rhombohedral LaAlO<sub>3</sub> [R-3c, #167], Co substituting for Al | r2SCAN | Bader charge on Co for defect charge state q = +2 1.76 e | Bader charge on Co for defect charge state q = +1 1.68 e | Bader charge on Co for defect charge state q = 0 1.49 e | Bader charge on Co for defect charge state q = -1 1.36 e | Bader charge on Co for defect charge state q = -2 0.93 e
zinc indium gallium oxide (ZnInGaO<sub>4</sub>) [R3m, #160], interstitial Co | r2SCAN | Bader charge on Co for defect charge state q = +3 1.35 e | Bader charge on Co for defect charge state q = +2 1.24 e | Bader charge on Co for defect charge state q = +1 0.74 e
CoCl2(10-14) with one added CoCl2 unit, added Co atom (originally bonded to 4 Cl) carrying 2 THF, 1.49 nm² cell | r2SCAN+rVV10 | Bader charge on Co 1.26 e | total ligand charge by Bader partitioning 0.14 e | Δz(Co), outward positive 1.88 Å | minimum bond length of the Co atom to the surface 2.25 Å | remaining back-bond count of the Co atom to the surface 1
CdI2-type HfS<sub>2</sub>, Co substituting for Hf | r2SCAN+rVV10 (remark: this charge state isn't settled) | Bader charge on Co for defect charge state q = -2 1.02 e